hexagonal SrRh₆GeSb₃ (P6̄m2) was studied in r²SCAN, where its occupation n_5s per Sb atom equals 1.5, its mean energy of the filled antimony 5s states measured from the Fermi level equals -10.42 eV, its occupation n_5p per Sb atom equals 3.3 and its mean energy of the filled antimony 5p states measured from the Fermi level equals -4.26 eV.
Within r²SCAN, tetragonal VMnRh₆ (P4/mmm) is found to have an occupation n_3d per V atom of 3.7, a mean energy of the filled vanadium 3d states measured from the Fermi level of -2.37 eV, an occupation n_3d per Mn atom of 5.5, a mean energy of the filled manganese 3d states measured from the Fermi level of -2.84 eV, an occupation n_4d per Rh atom of 8.2 and a mean energy of the filled rhodium 4d states measured from the Fermi level of -2.98 eV.
Rb2SnBi (Pbcm) was studied in r2SCAN+rVV10, where its occupation n_4p per Rb atom equals 6.0, its mean energy of the filled rubidium 4p states measured from the Fermi level equals -13.08 eV, its occupation n_5s per Sn atom equals 1.7, its mean energy of the filled tin 5s states measured from the Fermi level equals -7.08 eV, its occupation n_5p per Sn atom equals 2.7 and its mean energy of the filled tin 5p states measured from the Fermi level equals -2.54 eV.
trigonal AgZn₄Al₇ (P3̄m1) was studied in r²SCAN, where its occupation n_4d per Ag atom equals 9.8, its mean energy of the filled silver 4d states measured from the Fermi level equals -5.79 eV, its occupation n_3d per Zn atom equals 9.9, its mean energy of the filled zinc 3d states measured from the Fermi level equals -7.93 eV, its occupation n_3p per Al atom equals 2.5 and its mean energy of the filled aluminum 3p states measured from the Fermi level equals -4.47 eV.
monoclinic CH₃NH₃SnI₃ (Pm) was studied in r2SCAN+rVV10, where its occupation n_5p per Sn atom equals 1.5, its occupied Sn 5p band centre relative to the VBM equals -3.97 eV, its occupation n_2p per C atom equals 3.1, its occupied C 2p band centre relative to the VBM equals -7.30 eV, its occupation n_5p per I atom equals 5.4 and its occupied I 5p band centre relative to the VBM equals -2.95 eV.
rhombohedral Fr₄ZnAs₂ (R3̄m) was studied in r2SCAN+rVV10, where its occupation n_3d per Zn atom equals 10, its occupied Zn 3d band centre relative to the VBM equals -6.79 eV, its occupation n_4s per As atom equals 1.8, its occupied As 4s band centre relative to the VBM equals -9.38 eV, its occupation n_4p per As atom equals 4.7 and its occupied As 4p band centre relative to the VBM equals -0.89 eV.
trigonal Zr₂Ni₄GaSb (P3̄m1) was studied in r²SCAN, where its occupation n_4p per Ga atom equals 2.6, its mean energy of the filled gallium 4p states measured from the Fermi level equals -3.12 eV, its occupation n_5s per Sb atom equals 1.5, its mean energy of the filled antimony 5s states measured from the Fermi level equals -10.88 eV, its occupation n_5p per Sb atom equals 3.7 and its mean energy of the filled antimony 5p states measured from the Fermi level equals -4.42 eV.
Within r²SCAN, CrB-type YbSi is found to have an occupation n_5d per Yb atom of 1.8, a mean energy of the filled ytterbium 5d states measured from the Fermi level of -3.09 eV, an occupation n_4f per Yb atom of 13.7, a mean energy of the filled ytterbium 4f states measured from the Fermi level of -0.31 eV, an occupation n_3p per Si atom of 2.8 and a mean energy of the filled silicon 3p states measured from the Fermi level of -2.92 eV.